Mn substituting for Ru at the Σ9 (221)[1-10] symmetric tilt grain boundary in CsCl-type RuAl, 1.25 solute atoms per nm² by PBEsol + Landauer transport (remark: the same calculation in r2SCAN missed its lab check on pure metals' clean boundaries; what a magnetic solute adds depends strongly on the functional; may not be converged) => RA of the spin-up channel alone 1.92 fΩ m², spin-down specific resistance 2.03 fΩ m²
Ni at the grain boundary of a Σ5 (001) twist bicrystal of fcc Rh, substituting for Rh, 2.77 solute atoms per nm² by PBEsol + Landauer transport (remark: the same calculation in r2SCAN missed its lab check on pure metals' clean boundaries; what a magnetic solute adds depends strongly on the functional; the functionals differ on the solute's moment; may not be converged; its magnetic state is unsure) => RA of the spin-up channel alone 0.924 fΩ m², spin-down specific resistance 0.924 fΩ m²
Mn at the Σ27 (115)[1-10] symmetric tilt grain boundary in fcc Cu, substituting for Cu, 1.0 solute atoms per nm² by LDA + Landauer transport (remark: the same calculation in r2SCAN missed its lab check on pure metals' clean boundaries; may depend on the cell's size; what a magnetic solute adds depends strongly on the functional; may not be converged; the boundary changed form in its last relaxation) => RA of the spin-up channel alone 0.249 fΩ m², spin-down specific resistance 0.404 fΩ m²
Co at the Σ9 (221)[1-10] symmetric tilt grain boundary in fcc Ir, substituting for Ir, 1.13 solute atoms per nm² by LDA + Landauer transport (remark: the same calculation in r2SCAN missed its lab check on pure metals' clean boundaries; what a magnetic solute adds depends strongly on the functional; may not be converged) => RA of the spin-up channel alone 1.30 fΩ m², spin-down specific resistance 1.23 fΩ m²